Li2RaGeTe2Se2 (Fmm2) by MS0 (remark: doubtful: it includes the strain energy of another functional's geometry) => energy of mixing ΔE_mix (reference states: Li₂RaGeSe₄ and Li₂RaGeTe₄, both in space group I4̄2m) 17.08 meV atom⁻¹
Li₂RaGeTeSe₃ (Cm) by PBE0-1/3 (remark: doubtful: it includes the strain energy of another functional's geometry) => energy of mixing ΔE_mix (reference states: Li₂RaGeSe₄ and Li₂RaGeTe₄, both in space group I4̄2m) 10.70 meV atom⁻¹